Calculated properties

When tetragonal PtCu2Al2 (I-42d) is calculated with r2SCAN+rVV10, the density is 7.53 g/cm³, the energy above competing phases is 539 meV/atom, the cohesive energy is 4.44 eV/atom and the states at Fermi level is 0.41 per eV per atom.